{"compound": "amorphous phase of InGaZnO4 (3 K/ps quench)", "system": "O atom (neighbours Ga at 1.83 Å (which has 3 O), Zn at 1.99 Å (4 O), In at 2.11 Å (5 O); 2.91 Å from the defect) at an O vacancy (charge +1; the missing O was bonded to 1 In, 1 Ga and 2 Zn; nearest metals Ga at 1.9 Å, Zn at 2.0 Å, Zn at 2.3 Å, In at 2.5 Å and Zn at 3.0 Å)", "method": "r²SCAN", "remark": "a learned potential made the glass; this form is never the stable one in HSE06", "net s spin on the atom (in its PAW sphere) [electrons]": 0.007, "net p spin on the atom (in its PAW sphere) [electrons]": 0.068}
{"compound": "amorphous In-Ga-Zn oxide (In:Ga:Zn = 2:1:1)", "system": "Ga atom (neighbours O at 1.83, 1.87, 1.87 and 1.92 Å; nearest metal In at 2.94 Å; 2.84 Å from the defect) at an O vacancy holding two H (charge +1; as two H on metals; the missing O was bonded to 1 In, 1 Ga and 1 Zn; nearest metals Zn at 1.7 Å, Ga at 2.0 Å, In at 2.3 Å, Ga at 2.8 Å and Zn at 3.6 Å)", "method": "LAK on r2SCAN geometries", "remark": "a learned potential made the glass; the structure isn't a minimum in HSE06; this form is never the stable one in HSE06", "net s spin on the atom (in its PAW sphere) [electrons]": -0.002, "net p spin on the atom (in its PAW sphere) [electrons]": -0.003, "net d spin on the atom (in its PAW sphere) [electrons]": 0.001}
{"compound": "a-GaZnO (Ga:Zn = 1:2)", "system": "O atom (neighbours Zn at 1.95 Å (which has 3 O), Zn at 1.97 Å (4 O), Zn at 2.07 Å (4 O), Zn at 2.09 Å (4 O); 2.71 Å from the defect) at interstitial H (charge 0; as H on metal; nearest metals Zn at 1.7 Å, Zn at 1.9 Å, Ga at 2.9 Å, Zn at 3.6 Å and Ga at 3.7 Å)", "method": "LAK on r2SCAN geometries", "remark": "a learned potential made the glass; the structure isn't a minimum in HSE06; this form is never the stable one in HSE06", "net s spin on the atom (in its PAW sphere) [electrons]": 0.004, "net p spin on the atom (in its PAW sphere) [electrons]": 0.111}
{"compound": "am-Ga2O3", "system": "Ga atom (neighbours O at 1.81, 1.90, 1.92 and 2.03 Å; nearest metal Ga at 2.84 Å; 2.18 Å from the defect) at an O vacancy holding one H (charge 0; as H on metal; the missing O was bonded to 2 Ga; nearest metals Ga at 1.2 Å, Ga at 2.2 Å, Ga at 3.2 Å, Ga at 3.5 Å and Ga at 3.5 Å)", "method": "r²SCAN", "remark": "a learned potential made the glass; this form is never the stable one in HSE06", "net s spin on the atom (in its PAW sphere) [electrons]": 0.011, "net p spin on the atom (in its PAW sphere) [electrons]": 0.016, "net d spin on the atom (in its PAW sphere) [electrons]": 0.008}
{"compound": "amorphous Ga-Zn oxide (Ga:Zn = 1:1)", "system": "Ga atom (neighbours O at 1.83, 1.85, 1.89 and 1.92 Å; nearest metal Zn at 2.93 Å; 4.14 Å from the defect) at an O vacancy (charge +1; the missing O was bonded to 1 Ga and 2 Zn; nearest metals Zn at 1.7 Å, Ga at 1.9 Å, Zn at 2.1 Å, Ga at 3.1 Å and Ga at 3.4 Å)", "method": "LAK on r2SCAN geometries", "remark": "a learned potential made the glass; this form is never the stable one in HSE06", "net s spin on the atom (in its PAW sphere) [electrons]": 0.003, "net p spin on the atom (in its PAW sphere) [electrons]": 0.003, "net d spin on the atom (in its PAW sphere) [electrons]": 0.001}
{"compound": "a-In–Ga–Zn–O with cation ratio In:Ga:Zn = 1:3:6", "system": "In atom (neighbours O at 2.05, 2.09, 2.14, 2.18 and 2.20 Å; nearest metal Zn at 2.92 Å; 5.15 Å from the defect) at an O vacancy (charge +1; the missing O was bonded to 1 In, 2 Ga and 1 Zn; nearest metals Ga at 1.7 Å, Zn at 2.2 Å, In at 2.6 Å, Ga at 2.8 Å and Ga at 3.1 Å)", "method": "LAK on r2SCAN geometries", "remark": "a learned potential made the glass; this form is never the stable one in HSE06", "net s spin on the atom (in its PAW sphere) [electrons]": 0.002, "net p spin on the atom (in its PAW sphere) [electrons]": 0.001, "net d spin on the atom (in its PAW sphere) [electrons]": 0.001}
{"compound": "a-In–Ga–Zn–O with cation ratio In:Ga:Zn = 4:2:3", "system": "O atom (neighbours Ga at 2.05 Å (which has 5 O), In at 2.08 Å (5 O), In at 2.14 Å (4 O); 2.84 Å from the defect) at an O vacancy (charge +1; the missing O was bonded to 3 In; nearest metals In at 1.9 Å, In at 2.2 Å, In at 2.3 Å, Ga at 3.0 Å and Zn at 3.1 Å)", "method": "HSE06 on r2SCAN geometries", "remark": "a learned potential made the glass; it may ionize in a larger cell; this form is never the stable one in HSE06", "net s spin on the atom (in its PAW sphere) [electrons]": 0.006, "net p spin on the atom (in its PAW sphere) [electrons]": 0.053}
{"compound": "a-In–Ga–Zn–O with cation ratio In:Ga:Zn = 2:3:1", "system": "In atom (neighbours O at 2.09, 2.10, 2.10 and 2.25 Å; nearest metal Ga at 3.21 Å; 2.03 Å from the defect) with the most spin in its sphere at an O vacancy holding one H (charge 0; as H on metal; the missing O was bonded to 2 In, 1 Ga and 1 Zn; nearest metals In at 1.9 Å, In at 2.0 Å, In at 2.6 Å, In at 2.8 Å and Ga at 3.4 Å)", "method": "r²SCAN", "remark": "a learned potential made the glass; this form is never the stable one in HSE06", "net s spin on the atom (in its PAW sphere) [electrons]": 0.064, "net p spin on the atom (in its PAW sphere) [electrons]": 0.036, "net d spin on the atom (in its PAW sphere) [electrons]": 0.014}
{"compound": "a-InGaO (In:Ga = 1:5)", "system": "Ga atom (neighbours O at 1.87, 1.88 and 1.88 Å; nearest metal Ga at 3.12 Å; 1.55 Å from the defect) with the most spin in its sphere at an O vacancy (charge +1; the missing O was bonded to 3 Ga; nearest metals Ga at 1.5 Å, Ga at 2.4 Å, Ga at 2.7 Å, Ga at 2.8 Å and Ga at 3.1 Å)", "method": "LAK on r2SCAN geometries", "remark": "a learned potential made the glass; it may ionize in a larger cell; this form is never the stable one in HSE06", "net s spin on the atom (in its PAW sphere) [electrons]": 0.181, "net p spin on the atom (in its PAW sphere) [electrons]": 0.102, "net d spin on the atom (in its PAW sphere) [electrons]": -0.002}
{"compound": "amorphous Ga-Zn oxide (Ga:Zn = 2:1)", "system": "Zn atom (neighbours O at 1.91, 1.93, 1.94 and 2.03 Å; nearest metal Zn at 2.91 Å; 4.03 Å from the defect) at interstitial H (charge 0; as H on metal; nearest metals Zn at 1.7 Å, Zn at 1.8 Å, Zn at 2.1 Å, Ga at 3.3 Å and Ga at 3.5 Å)", "method": "HSE06 on r2SCAN geometries", "remark": "a learned potential made the glass; this form is never the stable one in HSE06", "net s spin on the atom (in its PAW sphere) [electrons]": -0.003, "net p spin on the atom (in its PAW sphere) [electrons]": -0.002, "net d spin on the atom (in its PAW sphere) [electrons]": 0.008}
{"compound": "a-In–Ga–Zn–O with cation ratio In:Ga:Zn = 3:1:2", "system": "In atom (neighbours O at 2.04, 2.13, 2.16, 2.26, 2.33 and 2.37 Å; nearest metal Zn at 3.03 Å; 3.87 Å from the defect) at interstitial H (charge 0; as H on metal; nearest metals Zn at 1.7 Å, Zn at 1.8 Å, Zn at 3.0 Å, In at 3.6 Å and In at 3.7 Å)", "method": "LAK on r2SCAN geometries", "remark": "a learned potential made the glass; the structure isn't a minimum in HSE06; this form is never the stable one in HSE06", "net s spin on the atom (in its PAW sphere) [electrons]": -0.003, "net p spin on the atom (in its PAW sphere) [electrons]": -0.002, "net d spin on the atom (in its PAW sphere) [electrons]": 0.000}
{"compound": "a-InZnO (In:Zn = 1:5)", "system": "O atom (neighbours Zn at 1.98 Å (which has 3 O), Zn at 2.01 Å (4 O), In at 2.11 Å (4 O), Zn at 2.14 Å (5 O); 2.71 Å from the defect) at an O vacancy (charge +1; the missing O was bonded to 1 In and 4 Zn; nearest metals Zn at 2.0 Å, Zn at 2.0 Å, Zn at 2.0 Å, In at 2.5 Å and Zn at 2.7 Å)", "method": "r²SCAN", "remark": "a learned potential made the glass; it may ionize in a larger cell; this form is never the stable one in HSE06", "net s spin on the atom (in its PAW sphere) [electrons]": 0.002, "net p spin on the atom (in its PAW sphere) [electrons]": 0.034}
{"compound": "a-In–Ga–Zn–O with cation ratio In:Ga:Zn = 1:1:4", "system": "In atom (neighbours O at 2.10, 2.11, 2.16, 2.24 and 2.25 Å; nearest metal Zn at 3.12 Å; 4.42 Å from the defect) at an O vacancy (charge +1; the missing O was bonded to 2 Ga and 2 Zn; nearest metals Ga at 1.8 Å, Ga at 1.9 Å, Zn at 2.5 Å, Zn at 2.7 Å and Zn at 3.3 Å)", "method": "LAK on r2SCAN geometries", "remark": "a learned potential made the glass; it may ionize in a larger cell; this form is never the stable one in HSE06", "net s spin on the atom (in its PAW sphere) [electrons]": 0.010, "net p spin on the atom (in its PAW sphere) [electrons]": 0.006, "net d spin on the atom (in its PAW sphere) [electrons]": 0.001}
{"compound": "a-InGaO (In:Ga = 1:1)", "system": "O atom (neighbours Ga at 1.87 Å (which has 5 O), In at 2.09 Å (6 O), In at 2.19 Å (4 O), In at 2.40 Å (6 O); 3.58 Å from the defect) at an O vacancy (charge +1; the missing O was bonded to 2 In and 1 Ga; nearest metals In at 2.0 Å, Ga at 3.1 Å, In at 3.1 Å, Ga at 3.2 Å and Ga at 3.2 Å)", "method": "LAK on r2SCAN geometries", "remark": "a learned potential made the glass; this form is never the stable one in HSE06", "net s spin on the atom (in its PAW sphere) [electrons]": 0.008, "net p spin on the atom (in its PAW sphere) [electrons]": 0.064}
{"compound": "a-GaZnO (Ga:Zn = 1:5)", "system": "Zn atom (neighbours O at 1.90, 1.93, 1.99 and 2.00 Å; nearest metal Zn at 2.74 Å; 4.1 Å from the defect) at an O vacancy holding one H (charge 0; as H on metal; the missing O was bonded to 1 Ga and 3 Zn; nearest metals Ga at 1.7 Å, Zn at 2.0 Å, Zn at 2.0 Å, Zn at 2.2 Å and Zn at 3.1 Å)", "method": "HSE06 on r2SCAN geometries", "remark": "a learned potential made the glass; this form is never the stable one in HSE06", "net s spin on the atom (in its PAW sphere) [electrons]": 0.002, "net p spin on the atom (in its PAW sphere) [electrons]": 0.002, "net d spin on the atom (in its PAW sphere) [electrons]": 0.001}
{"compound": "a-In–Ga–Zn–O with cation ratio In:Ga:Zn = 1:3:2", "system": "H atom (neighbours Zn at 1.65 Å (which has 3 O), In at 2.16 Å (4 O); nearest O at 2.81 and 2.87 Å) at an O vacancy holding one H (charge 0; as H on metal; the missing O was bonded to 1 In, 1 Ga and 1 Zn; nearest metals Zn at 1.9 Å, In at 2.2 Å, Ga at 2.9 Å, Zn at 3.3 Å and Zn at 3.7 Å)", "method": "r²SCAN", "remark": "a learned potential made the glass; this form is never the stable one in HSE06", "net s spin on the atom (in its PAW sphere) [electrons]": 0.025}
{"compound": "a-InZnO (In:Zn = 1:2)", "system": "H atom (neighbours Zn at 1.64 Å (which has 3 O), Zn at 1.69 Å (3 O); nearest O at 2.67 and 2.79 Å) at an O vacancy holding one H (charge 0; as H on metal; the missing O was bonded to 4 Zn; nearest metals Zn at 1.7 Å, Zn at 1.8 Å, Zn at 2.3 Å, Zn at 3.2 Å and Zn at 3.4 Å)", "method": "HSE06 on r2SCAN geometries", "remark": "a learned potential made the glass; this form is never the stable one in HSE06", "net s spin on the atom (in its PAW sphere) [electrons]": 0.002}
{"compound": "a-In–Ga–Zn–O with cation ratio In:Ga:Zn = 1:1:2", "system": "In atom (neighbours O at 2.12, 2.13, 2.15 and 2.28 Å; nearest metal Zn at 3.02 Å; 3.48 Å from the defect) with the most spin in its sphere at an O vacancy holding one H (charge 0; as H on metal; the missing O was bonded to 1 In, 1 Ga and 2 Zn; nearest metals Zn at 1.9 Å, Ga at 2.0 Å, In at 2.1 Å, Zn at 2.3 Å and Zn at 3.4 Å)", "method": "LAK on r2SCAN geometries", "remark": "a learned potential made the glass; it may ionize in a larger cell; this form is never the stable one in HSE06", "net s spin on the atom (in its PAW sphere) [electrons]": 0.081, "net p spin on the atom (in its PAW sphere) [electrons]": 0.051, "net d spin on the atom (in its PAW sphere) [electrons]": 0.008}
{"compound": "amorphous In-Zn oxide (In:Zn = 5:1)", "system": "O atom (neighbours In at 2.10 Å (which has 5 O), In at 2.25 Å (4 O), In at 2.41 Å (6 O), In at 2.42 Å (6 O); 2.83 Å from the defect) at an O vacancy (charge +1; the missing O was bonded to 3 In; nearest metals In at 2.1 Å, In at 2.5 Å, In at 2.6 Å, In at 3.1 Å and In at 3.3 Å)", "method": "LAK on r2SCAN geometries", "remark": "a learned potential made the glass; it may ionize in a larger cell; this form is never the stable one in HSE06", "net s spin on the atom (in its PAW sphere) [electrons]": 0.009, "net p spin on the atom (in its PAW sphere) [electrons]": 0.081}
{"compound": "a-GaZnO (Ga:Zn = 5:1)", "system": "O atom (neighbours Ga at 1.87 Å (which has 4 O), Ga at 1.91 Å (4 O), Ga at 2.07 Å (5 O); H at 2.00 Å; 2.0 Å from the defect) at interstitial H (charge 0; as H on metal; nearest metals Ga at 2.0 Å, Ga at 2.1 Å, Ga at 2.3 Å, Ga at 2.5 Å and Ga at 3.0 Å)", "method": "r²SCAN", "remark": "a learned potential made the glass; this form is never the stable one in HSE06", "net s spin on the atom (in its PAW sphere) [electrons]": 0.007, "net p spin on the atom (in its PAW sphere) [electrons]": 0.143}
{"compound": "a-In–Ga–Zn–O with cation ratio In:Ga:Zn = 10:1:1", "system": "In atom (neighbours O at 2.09, 2.11 and 2.27 Å; nearest metal In at 3.20 Å; 2.19 Å from the defect) with the most spin in its sphere at an O vacancy (charge +1; the missing O was bonded to 3 In and 1 Zn; nearest metals In at 2.2 Å, In at 2.2 Å, Zn at 2.7 Å, In at 2.8 Å and Zn at 3.7 Å)", "method": "LAK on r2SCAN geometries", "remark": "a learned potential made the glass; this form is never the stable one in HSE06", "net s spin on the atom (in its PAW sphere) [electrons]": 0.158, "net p spin on the atom (in its PAW sphere) [electrons]": 0.096, "net d spin on the atom (in its PAW sphere) [electrons]": -0.004}
{"compound": "a-In–Ga–Zn–O with cation ratio In:Ga:Zn = 2:1:3", "system": "O atom (neighbours Ga at 1.85 Å (which has 3 O), Zn at 1.90 Å (3 O), Zn at 1.97 Å (4 O); 3.13 Å from the defect) at an O vacancy (charge +1; the missing O was bonded to 1 Ga and 2 Zn; nearest metals Ga at 1.7 Å, Zn at 2.0 Å, Zn at 2.1 Å, Zn at 3.0 Å and Ga at 3.5 Å)", "method": "r²SCAN", "remark": "a learned potential made the glass; this form is never the stable one in HSE06", "net s spin on the atom (in its PAW sphere) [electrons]": 0.004, "net p spin on the atom (in its PAW sphere) [electrons]": 0.059}
{"compound": "a-InZnO (In:Zn = 2:1)", "system": "In atom (neighbours O at 2.02, 2.04, 2.29, 2.30 and 2.31 Å; nearest metal Zn at 3.11 Å; 5.12 Å from the defect) at an O vacancy holding one H (charge 0; as H on metal; the missing O was bonded to 3 In; nearest metals In at 1.7 Å, Zn at 2.4 Å, In at 2.5 Å, Zn at 2.5 Å and Zn at 3.2 Å)", "method": "HSE06 on r2SCAN geometries", "remark": "a learned potential made the glass; the structure isn't a minimum in HSE06; it may ionize in a larger cell; this form is never the stable one in HSE06", "net s spin on the atom (in its PAW sphere) [electrons]": 0.001, "net p spin on the atom (in its PAW sphere) [electrons]": 0.000, "net d spin on the atom (in its PAW sphere) [electrons]": 0.000}
{"compound": "a-In–Ga–Zn–O with cation ratio In:Ga:Zn = 1:2:1", "system": "In atom (neighbours O at 2.08, 2.11, 2.13, 2.15 and 2.19 Å; nearest metal Ga at 3.14 Å; 5.27 Å from the defect) at an O vacancy (charge +1; the missing O was bonded to 2 Ga and 1 Zn; nearest metals Zn at 1.8 Å, Ga at 1.9 Å, Ga at 2.3 Å, Ga at 2.9 Å and Ga at 3.6 Å)", "method": "LAK on r2SCAN geometries", "remark": "a learned potential made the glass; this form is never the stable one in HSE06", "net s spin on the atom (in its PAW sphere) [electrons]": 0.005, "net p spin on the atom (in its PAW sphere) [electrons]": 0.005, "net d spin on the atom (in its PAW sphere) [electrons]": 0.002}